Compound, Space group, System, Method, Remark, Result
"unsaturated bond on a Si atom bonded to three C atoms, close to the interface of SiO2 on 4H-SiC(11-20)", -, "0.8 Å into the 4H-SiC from interface 1, total charge +1, reaction: Si-H + H on an anion → bare Si + H2", HISS + transition-state theory with a kT/h prefactor, one path at one site in one model; the H2 is bound to the site; the same calculation in HSE06 missed its lab check, log10 of the ZPE-corrected forward rate constant in s⁻¹ at 125 °C 1.9; log10 of the ZPE-corrected forward rate constant in s⁻¹ at 400 °C 6.6
GaInO4Zn, R3m, "Sb on the Ga site, modeled as ordered, q = +2 defects at 1E20/cm³, no phonon scattering by electrons or holes", HSE06 (partly with r²SCAN force constants) + T-matrix and Boltzmann transport, "the same calculation in r2SCAN missed its lab check on dopants that give free carriers; the defect's scattering is probably a little low; the real, disordered material conducts heat much less well", mean defect scattering rate of 1.5 THz phonons 1.1 ns⁻¹
tetragonal GeO2, -, "defect pair of Al on the Ge site and N on the O site, most stable geometry for each charge state", DFT-HSE06, depends on the cell's size; not checked against measurements, "minimum principal component of the elastic dipole tensor, charge state +4, Fermi level at the valence band maximum (positive for expansion) 15.3 eV; P2 (principal elastic dipole components ordered P1 ≤ P2 ≤ P3, positive = expansive), q = +4, EF = E_VBM 20.8 eV; largest principal elastic dipole component, q = +4, Fermi level referenced to and set at the VBM (positive sign for lattice dilation) 35.1 eV"
bare Mo(110), -, "loss peak (mostly the bend of CH bonded to two C and two Mo) in the infrared difference spectrum (after less before, reacting groups only, field normal to the surface, 20 cm-1 line width) of the step C5H5* → C5H4* + H* (earlier: Cp is adsorbed alone), 1.1 nm² cell", r²SCAN+rVV10, such values missed their lab check in r2SCAN+rVV10; the product may have lower forms, harm. freq. 990 cm⁻¹
bare (101)-oriented anatase TiO2 substrate, -, "ordered monolayer of the phosphonic acid C6H6F9O3P (R-PO(OH)2 → RPO3H* + H*, R = 1H,1H,2H,2H-perfluorohexyl, H* on a surface anion), molecular coverage 2.07 nm⁻², 2 per periodic cell", rev-vdW-DF2, this kind of calculation missed its lab check; such tilts were far too large, average tilt of the tails away from the perpendicular to the surface 69.5 degrees
α-Al2O3, -, "defect pair of Mg on the Al site and Zn on the Al site, charge +1, spin 3/2, about C1 symmetry, nucleus: O with 3 Al at 1.88 to 1.99 Å and 1 Zn at 2.07 Å, 4.72 Å from the atom with the most spin", DFT-HSE06, -, ¹⁷O A_iso -10.6 MHz; anisotropic part b of the ¹⁷O hyperfine interaction (A∥ = a_iso + 2b) -14.3 MHz; electric quadrupole interaction constant eQV_zz/h of O-17 -4.65 MHz; asymmetry parameter η 0.69; spin-up minus spin-down electron count in the atom's Voronoi cell 0.256 electrons; s-projected spin magnetization within the atom's PAW sphere 0.006 electrons
gas-phase oxidative addition Ru(C2H5)Cp(CO) + HBr → RuH(C2H5)CpBr(CO), -, -, r²SCAN-D4//ωB97X-D3(BJ), the same calculation in ωB97M-V missed its lab check on activation energies, enthalpy of the singlet transition state relative to the separated reactants at 298 K 22.7 kJ/mol
the reaction C2H4* → 2 CH2* on Al-terminated NiAl(100), -, -, harmonic transition-state theory on RPBE//rev-vdW-DF2, -, "log10 of the forward rate constant in s⁻¹ at 200 °C -4.2; log10 of the forward rate constant in s⁻¹ at 300 °C -1.1; log10 of the forward rate constant in s⁻¹ at 400 °C 1.0; log10 of the reverse rate constant in s⁻¹ at 300 °C, per site at unit coverages -4.7; log10 of the reactive sticking probability at 300 °C -6.9"